HSE06 predicts that Na4MoN2SO (space group No. 1) (remark: doubtful: the cell and its end members may not have kept one structure) has an enthalpy of mixing ΔH_mix from the P-1 end members Na4MoN2O2 and Na4MoN2S2 of 8.536 meV per atom.